Si$_3$CGe$_2$ (P3m1, trigonal), neutral C$_{Si}$ defect (next to 4 Ge), pure-element reservoirs, 24-atom supercell / SCAN (remark: doubtful: it includes the strain energy of another functional's geometry) / defect formation energy: 1.27 eV
AlGa$_3$N$_3$P (P3m1, trigonal), neutral Vac$_{Al}$ defect, pure-element reservoirs, 32-atom supercell / PBE (remark: doubtful: it includes the strain energy of another functional's geometry) / defect formation energy: 0.94 eV
Cu$_2$SSe (P3m1, trigonal), neutral Vac$_{S}$ defect (site 1 of 3), pure-element reservoirs, 36-atom supercell / PBE / defect formation energy: 0.95 eV
Ba2SrHfTi2O9 (P3m1), neutral Sr interstitial, 30-atom cell, from the pure elements / MACE-MPA-0 (machine-learned potential) / defect formation energy: 4.61 eV
GaAl3Sb2As2 (Amm2), neutral Sb-on-Al antisite (site 2 of 2), 32-atom cell, from the pure elements / PBEsol / defect formation energy: 1.97 eV
WTa$_3$HfC$_5$ (Cm, monoclinic), neutral Vac$_{C}$ defect (site 4 of 5), pure-element reservoirs, 30-atom supercell / PBE / defect formation energy: -0.53 eV
IrLaSi$_3$ (I4mm, tetragonal), neutral La$_{i}$ defect, pure-element reservoirs, 25-atom supercell / PET-MAD-S 1.6 (machine-learned potential) / defect formation energy: 5.54 eV
hexagonal zinc telluride (P6$_3$mc, hexagonal), neutral Vac$_{Te}$ defect, Zn-rich limit, 36-atom supercell / PBE / defect formation energy: 1.98 eV